At the r2SCAN meta-GGA level, pyrochlore Lu₂V₂O₇ shows a magnetic moment of 0.18 μB/atom. As measured, it has a saturation moment per atom of 0.169 μB (pyrochlore, 4.2 K).
At the optB88-vdW level, TiSi [Cmmm, #65] shows a lowest optical phonon at the zone centre (negative if imaginary) of 99.72 cm⁻¹.
According to DFT (PBE), MnSiO₄ [Cmmm, #65] (-0.5% biaxial strain in the (001) plane) has a volume of 8.7 Å³/atom.
According to LAK, SiCO₄ [C2, #5] (at 7.5 GPa) has a calculated smallest direct gap of 5.502 eV.
At the r2SCAN meta-GGA level, Hf₄CN₂ [Cmme, #67] (at 2.5 GPa) shows a longest distance from Hf to its first shell of neighbours of 2.277 Å and a change in volume of -1.046 %.
At the r2SCAN+rVV10 level, Sn₂Ge₂SSe₃ [Pm, #6] (+2.25% shear strain between [001] and [100]) shows a hole mass (harmonic mean over directions) of 0.421 m_e, an energy relative to the unstrained cell of 0.804 meV/atom and a shear stress of 0.458 GPa.
According to DFT (PBE), ZrTiSi₂ [P2₁/m, #11] (-1.5% biaxial strain in the (100) plane) has a density of states within about 0.2 eV of the Fermi level of 0.298 states/eV per atom.
According to HSE06 hybrid DFT, InAlAsSb [Pm, #6] has a calculated smallest direct gap of 0.701 eV.
At the DFT-LDA level, Au₄NBr [P-43m, #215] (remark: without LO-TO splitting) shows a highest zone-center phonon of 681 cm-1.
According to MACE-MPA-0+D3(BJ) (machine-learned potential), zinc-blende AlP [F-43m] has a volume of 20.1 Å³/atom.
According to GW (G0W0 from PBE), CdSnMgO₃ [P4mm, #99] (at 4 GPa) has a calculated smallest direct gap of 2.050 eV.
At the DFT (PBEsol) level, Mn₂OSe [R-3m, #166] (at 5 GPa) shows a lattice constant a of 3.256 Å, a lattice constant c of 16.59 Å, a density of 6.701 g/cm³, a mean distance to the nearest neighbour of 2.255 Å, a shortest distance from O to its first shell of neighbours of 2.162 Å and a longest distance from O to its first shell of neighbours of 2.162 Å.
At the DFT (PBEsol) level, AlFe₃O₆ [R3, #146] shows a hole mass (harmonic mean over directions) of 1.045 m_e and a largest spin moment on one atom of 3.671 μB.
At the SevenNet-l3i5 (machine-learned potential) level, TiAlO3 [R3c] shows a bulk modulus of 209 GPa.
At the PET-OMat-S+D3(BJ) (machine-learned potential) level, Mo₂S₃Se [P2₁/m, #11] (-2.4% biaxial strain in the (001) plane) shows an energy relative to the unstrained cell of 16.33 meV/atom and a mean in-plane stress, positive in tension of -6.241 GPa.
At the DFT (PBEsol) level, CsRbPtI6 [F-43m] shows a volume of 39.2 Å³/atom.